Computed values

Task: estimate the r2SCAN with semicore states result for a Zn atom (bonded to 3 O at 1.87 to 1.91 Å) in a-InGaZnO$_4$ (quenched, defect-free, sample ID 4) (remark: such values missed their lab check; a learned potential made the glass).
Answer: ⁶⁷Zn NMR quadrupolar coupling parameter C_Q 55.6 MHz

Task: estimate the LAK on r2SCAN geometries result for a Zn atom (bonded to 4 O at 1.91 to 1.99 Å) in amorphous indium zinc oxide with an atomic In:Zn ratio of 1:3 (quenched, defect-free, sample ID 1) (remark: such values missed their lab check; a learned potential made the glass).
Answer: ⁶⁷Zn NMR quadrupolar coupling parameter C_Q -11.4 MHz

Q: What does DFT (r2SCAN) give for a Zn atom (bonded to 4 O; 2.66 Å from the defect) at an O vacancy (charge +2; the missing O was bonded to 3 In and 1 Zn; nearest metals In at 2.2 Å, In at 2.6 Å, Zn at 2.7 Å, In at 2.7 Å and In at 3.3 Å) in amorphous In-Ga-Zn-O (In:Ga:Zn = 2:1:1) (remark: such values missed their lab check; a learned potential made the glass; includes a lasting rearrangement of the glass)?
A: The ⁶⁷Zn NMR quadrupolar coupling parameter C_Q is -27.9 MHz and the electric field gradient asymmetry parameter is 0.67.

Task: estimate the LAK on r2SCAN geometries result for a Zn atom (bonded to 4 O; 3.93 Å from the defect) at interstitial H (charge +1; as a hydroxyl; nearest metals In at 2.5 Å, Zn at 2.7 Å, In at 2.8 Å, Ga at 2.9 Å and In at 3.1 Å) in amorphous In-Ga-Zn-O (In:Ga:Zn = 2:1:2) (remark: such values missed their lab check; a learned potential made the glass).
Answer: ⁶⁷Zn NMR quadrupolar coupling parameter C_Q 28.5 MHz

Q: What does DFT (r2SCAN) give for a Zn atom (bonded to 4 O; 3.37 Å from the defect) at an O vacancy holding one H (charge +1; as H on metal; the missing O was bonded to 1 In and 2 Ga; nearest metals Ga at 1.8 Å, In at 2.1 Å, Ga at 2.8 Å, Ga at 3.2 Å and Ga at 3.2 Å) in amorphous In-Ga-Zn-O (In:Ga:Zn = 1:3:2) (remark: such values missed their lab check; a learned potential made the glass)?
A: The ⁶⁷Zn NMR quadrupolar coupling parameter C_Q is 20.9 MHz and the electric field gradient asymmetry parameter is 0.34.

Q: What does HSE06 on r2SCAN geometries give for a Zn atom (bonded to 4 O; to 5 O without the defect; 2.88 Å from the defect) at an O vacancy holding one H (charge -1; as H on metal; the missing O was bonded to 2 Ga and 2 Zn; nearest metals Ga at 1.8 Å, Ga at 2.2 Å, Zn at 2.4 Å, Zn at 2.6 Å and Zn at 2.9 Å) in amorphous In-Ga-Zn-O (In:Ga:Zn = 1:3:6) (remark: such values missed their lab check; a learned potential made the glass; metals trap two of the electrons, and in HSE06 such forms are almost never as stable as charge +1)?
A: The ⁶⁷Zn NMR quadrupolar coupling parameter C_Q is 34.0 MHz.

Task: estimate the DFT (r2SCAN) result for a Zn atom (bonded to 5 O at 1.98 to 2.43 Å) in amorphous In-Ga-Zn-O (In:Ga:Zn = 5:1:6) (quenched, defect-free, sample ID 4) (remark: such values missed their lab check; a learned potential made the glass).
Answer: ⁶⁷Zn NMR quadrupolar coupling parameter C_Q 24.3 MHz and electric field gradient asymmetry parameter 0.75

Task: estimate the DFT (r2SCAN) result for a Zn atom (bonded to 5 O; 3.14 Å from the defect) at an O vacancy holding one H (charge +1; as H on metal; the missing O was bonded to 3 Ga; nearest metals Ga at 1.8 Å, Ga at 2.0 Å, Ga at 2.2 Å, Ga at 3.1 Å and Zn at 3.1 Å) in amorphous In-Ga-Zn-O (In:Ga:Zn = 1:4:1) (remark: such values missed their lab check; a learned potential made the glass; the sign means little, as η is near 1).
Answer: ⁶⁷Zn NMR quadrupolar coupling parameter C_Q -15.8 MHz and electric field gradient asymmetry parameter 0.94

Q: What does DFT (r2SCAN) give for a Zn atom (bonded to 5 O; 3.01 Å from the defect) at an O vacancy (charge +2; the missing O was bonded to 4 In; nearest metals In at 2.1 Å, In at 2.2 Å, In at 2.4 Å, In at 2.8 Å and Zn at 3.0 Å) in amorphous In-Zn oxide (In:Zn = 1:2) (remark: such values missed their lab check; a learned potential made the glass; includes a lasting rearrangement of the glass; the sign means little, as η is near 1)?
A: The ⁶⁷Zn NMR quadrupolar coupling parameter C_Q is 23.1 MHz and the electric field gradient asymmetry parameter is 0.99.

Q: What does LAK on r2SCAN geometries give for a Zn atom (bonded to 4 O; to 5 O without the defect; 2.57 Å from the defect) at an O vacancy (charge 0; the missing O was bonded to 1 In, 2 Ga and 1 Zn; nearest metals Ga at 1.6 Å, In at 1.7 Å, Ga at 2.5 Å, Zn at 2.6 Å and In at 3.8 Å) in amorphous In-Ga-Zn-O (In:Ga:Zn = 1:2:1) (remark: such values missed their lab check; a learned potential made the glass; the sign means little, as η is near 1)?
A: The ⁶⁷Zn NMR quadrupolar coupling parameter C_Q is 13.6 MHz.

Task: estimate the HSE06 on r2SCAN geometries result for a Zn atom (bonded to 4 O; 2.65 Å from the defect) at interstitial H (charge -1; as a hydroxyl; nearest metals Ga at 2.5 Å, Zn at 2.7 Å, In at 2.8 Å, Ga at 3.4 Å and Zn at 3.6 Å) in amorphous In-Ga-Zn oxide (In:Ga:Zn = 1:1:4) (remark: such values missed their lab check; a learned potential made the glass; metals trap two of the electrons, and in HSE06 such forms are almost never as stable as charge +1; includes a lasting rearrangement of the glass).
Answer: ⁶⁷Zn NMR quadrupolar coupling parameter C_Q 32.2 MHz

Task: estimate the LAK on r2SCAN geometries result for a Zn atom (bonded to 4 O; 2.41 Å from the defect) at an O vacancy holding two H (charge +2; as one H on metal and a hydroxyl; the missing O was bonded to 3 In; nearest metals In at 2.1 Å, In at 2.2 Å, In at 2.9 Å, Zn at 3.5 Å and In at 3.6 Å) in amorphous indium zinc oxide with an atomic In:Zn ratio of 1:5 (remark: such values missed their lab check; a learned potential made the glass).
Answer: ⁶⁷Zn NMR quadrupolar coupling parameter C_Q -16.3 MHz

Q: What does DFT (r2SCAN) give for a Zn atom (neighbours O at 1.95, 1.98 and 2.12 Å; H at 1.63 Å; nearest metal In at 2.95 Å; 1.63 Å from the defect) at an O vacancy holding one H (charge +1; as H on metal; the missing O was bonded to 1 In and 3 Zn; nearest metals Zn at 1.9 Å, Zn at 2.0 Å, Zn at 2.1 Å, Zn at 2.7 Å and In at 3.0 Å) in amorphous indium zinc oxide with an atomic In:Zn ratio of 1:1 (remark: such values missed their lab check; a learned potential made the glass; includes a lasting rearrangement of the glass)?
A: The ⁶⁷Zn NMR quadrupolar coupling parameter C_Q is 25.5 MHz and the electric field gradient asymmetry parameter is 0.72.

Task: estimate the DFT (r2SCAN) result for a Zn atom (bonded to 4 O; 3.71 Å from the defect) at interstitial H (charge -1; as H on metal; nearest metals Zn at 1.7 Å, In at 2.0 Å, Ga at 2.9 Å, Zn at 2.9 Å and Zn at 3.2 Å) in amorphous In-Ga-Zn oxide (In:Ga:Zn = 3:1:2) (remark: such values missed their lab check; a learned potential made the glass; usually not the lowest form at this charge).
Answer: ⁶⁷Zn NMR quadrupolar coupling parameter C_Q 15.7 MHz and electric field gradient asymmetry parameter 0.39

Q: What does DFT (r2SCAN) give for a Zn atom (bonded to 4 O at 1.92 to 2.00 Å) in amorphous In-Ga-Zn-O (In:Ga:Zn = 1:1:2) (quenched, defect-free, sample ID 5) (remark: such values missed their lab check; a learned potential made the glass)?
A: The ⁶⁷Zn NMR quadrupolar coupling parameter C_Q is 24.0 MHz and the electric field gradient asymmetry parameter is 0.61.

Q: What does DFT (r2SCAN) give for a Zn atom (bonded to 4 O; 3.98 Å from the defect) at interstitial H (charge +1; as a hydroxyl; nearest metals Ga at 2.5 Å, In at 2.7 Å, Ga at 2.8 Å, Zn at 2.8 Å and In at 2.9 Å) in amorphous In-Ga-Zn-O (In:Ga:Zn = 2:2:1) (remark: such values missed their lab check; a learned potential made the glass)?
A: The ⁶⁷Zn NMR quadrupolar coupling parameter C_Q is -14.6 MHz and the electric field gradient asymmetry parameter is 0.69.